DFT results

| Crystal | System | Method | Remark | Smallest bond length d(F–Hf) [angstrom] | Largest bonded F–Hf distance [angstrom] |
|---|---|---|---|---|---|
| fluorinated monoclinic HfO2(-111), with 18.3 F per nm² | surface F atom (bonded to 2 Hf; 0.1 Å above the adsorbate-free surface's top heavy atom; one of 2 alike) beside reacted F2 (split into 2 × F (on Hf)), coverage 0.76 per nm² | r2SCAN+rVV10 | the surface is metastable, as it has a lower form; other products may be lower | 2.08 | 2.16 |